{"compound": "Zn₂SnRb₂Te₄", "space_group": "C2/m", "system": "(010) surface, slab thickness = 6.7 Å", "method": "r2SCAN meta-GGA", "electron affinity [eV]": 1.88}
{"compound": "MgS", "space_group": "P6₃mc", "system": "(101̄0) surface, slab thickness = 3.5 Å", "method": "r2SCAN meta-GGA", "electron affinity [eV]": 3.31}
{"compound": "ordered AlP₀.₅As₀.₅", "space_group": "P6̄m2", "system": "Ge_As, 1-in-9 replacement", "method": "vdW-DF-C09", "density of states within about 0.4 eV of the Fermi level [states/eV per atom]": 0.213}
{"compound": "Co₃Fe₄", "space_group": "I4/mmm", "system": "(100) surface, slab thickness = 7.0 Å", "method": "HSE06 hybrid DFT", "remark": "doubtful: the cells may be in different spin or electronic states, so their differences needn't come from the stated change", "magnetic moment [μB/atom]": 2.61}
{"compound": "AgNiMg₂", "space_group": "Fm3̄m", "system": "(110) surface, slab thickness = 11.1 Å", "method": "r2SCAN meta-GGA", "work function [eV]": 4.06}
{"compound": "TaHfC₂", "space_group": "P4/nmm", "method": "PET-OMat-S (machine-learned potential)", "remark": "without LO-TO splitting", "highest zone-center phonon [cm-1]": 621}
{"compound": "MnCa₂Br₆", "system": "two-dimensional (2D) nanosheet", "method": "DFT (PBEsol)", "largest spin moment on one atom [μB]": 4.496}
{"compound": "Ni₃Ta₂Ge", "space_group": "P6₃/mmc", "system": "(101̄0) surface, slab thickness = 8.4 Å", "method": "HSE06 hybrid DFT", "density of states within about 0.2 eV of the Fermi level [states/eV per atom]": 0.848}